First-principles data

| compound | case | functional | remark | O 1s binding energy shift without final-state effects, relative to the O average in the defect-free film [eV] | O 1s BE shift (initial state only, same atom, defective minus pristine) [eV] |
|---|---|---|---|---|---|
| low-density amorphous InGaZnO<sub>4</sub> (5.24 g/cm³) | O atom (bonded to 1 In and 2 Ga; 3.10 Å from the defect) at interstitial H (charge -1; as H on metal; nearest metals In at 1.7 Å, Ga at 3.1 Å, Ga at 3.5 Å, Zn at 3.7 Å and Ga at 3.7 Å) | r²SCAN | not checked against measurements; a learned potential made the glass; usually not the lowest form at this charge; without the cell's charged background, about 0.2 eV higher per unit of positive charge; with the core hole its sign may differ | 0.49 | 0.19 |